First-principles data

Q: What does Boltzmann equation in PET-MAD, on a structure that the potential relaxed and DFT didn't give for Li3Ag3Lu6Mg20S32 in R32 (temperature: 300)?
A: The share of the heat-carrying phonons' scattering that is by four-phonon collisions at 300 K by the Boltzmann equation in a learned potential is 11.0 %, the free path beyond which half of the heat is carried at 300 K by the Boltzmann equation in a learned potential is 19.4 nm, the lattice thermal conductivity along a at 300 K by the Boltzmann equation in a learned potential is 1.25 W/(m K), the lattice thermal conductivity along b at 300 K by the Boltzmann equation in a learned potential is 1.25 W/(m K) and the lattice thermal conductivity along c at 300 K by the Boltzmann equation in a learned potential is 1.35 W/(m K).

Q: What does Boltzmann equation in PET-OMat, on a structure that the potential relaxed and DFT didn't give for Ni4AsPO8F2 in P21/c (temperature: 300)?
A: The share of the heat-carrying phonons' scattering that is by four-phonon collisions at 300 K by the Boltzmann equation in a learned potential is 8.0 %, the free path beyond which half of the heat is carried at 300 K by the Boltzmann equation in a learned potential is 21.7 nm, the lattice thermal conductivity along a at 300 K by the Boltzmann equation in a learned potential is 2.25 W/(m K), the lattice thermal conductivity along b at 300 K by the Boltzmann equation in a learned potential is 2.84 W/(m K) and the lattice thermal conductivity along c at 300 K by the Boltzmann equation in a learned potential is 2.52 W/(m K).